| Crystal | Space group | Case | Method | Remark | Result |
|---|---|---|---|---|---|
| MnP-type VS | - | +1.6% uniaxial strain along [100] | SCAN+rVV10 | - | density of states within about 0.2 eV of the Fermi level 0.880 states/eV per atom |
| Pb$_2$HgSnTeSe$_3$ | #6 | at 1.5 GPa | DFT (PBEsol) | - | density of states within about 0.2 eV of the Fermi level 0.177 states/eV per atom |
| HfAu$_4$ | #87 | on the lattice of TiAu4 | DFT (PBEsol) | - | density of states within about 0.2 eV of the Fermi level 0.255 states/eV per atom |
| Cs2NbI6 | Fm-3m | +2.4% biaxial strain in the (110) plane | DFT-LDA | doubtful: a missing or small moment may come from starting with too little spin, or none | density of states within about 0.2 eV of the Fermi level 1.134 states/eV per atom |
| CuInSn | #99 | - | optB88-vdW | - | density of states within about 0.2 eV of the Fermi level 0.445 states/eV per atom |
| Pt$_5$Cu | #187 | - | hybrid DFT (HSE06) | - | density of states within about 0.2 eV of the Fermi level 0.828 states/eV per atom |
| Hf$_2$SnO | #43 | at 4 GPa | vdW-DF2 | - | density of states within about 0.2 eV of the Fermi level 0.284 states/eV per atom |
| FePdP | #129 | - | revTPSS | - | density of states within about 0.2 eV of the Fermi level 0.749 states/eV per atom; spin polarisation near the Fermi level -64.55 %; largest spin moment on one atom 0.822 μB |
| GdNiPb$_2$ | #129 | - | DFT (PBEsol) | - | density of states within about 0.2 eV of the Fermi level 0.707 states/eV per atom; spin polarisation near the Fermi level -14.45 %; largest spin moment on one atom 6.806 μB |
| W$_6$PtRh | #123 | at 4.5 GPa | r²SCAN+rVV10 | - | density of states within about 0.2 eV of the Fermi level 0.831 states/eV per atom |
| NbW$_2$CN$_2$ | #38 | -3% uniaxial strain along [100], other dimensions held | DFT (r2SCAN) | - | density of states within about 0.2 eV of the Fermi level 0.298 states/eV per atom; energy relative to the unstrained cell 27.49 meV/atom; uniaxial stress, positive in tension -28.25 GPa |
| Ta4VTi5 | P4/mmm | - | DFT (r2SCAN) | - | density of states within about 0.2 eV of the Fermi level 1.885 states/eV per atom |
| Zr$_2$CuAsP | #156 | - | hybrid DFT (HSE06) | doubtful: the run may have ended in a false, metastable or unconverged electronic or spin state | density of states within about 0.2 eV of the Fermi level 0.381 states/eV per atom |
| TiTlBr6 | R-3 | - | hybrid DFT (HSE06) | - | density of states within about 0.2 eV of the Fermi level 0.376 states/eV per atom |
| Ag$_2$AuSn | #156 | - | LDA+SOC | - | density of states within about 0.2 eV of the Fermi level 0.319 states/eV per atom |
| SrAg$_6$As$_2$ | #123 | - | hybrid DFT (HSE06) | - | density of states within about 0.2 eV of the Fermi level 0.217 states/eV per atom |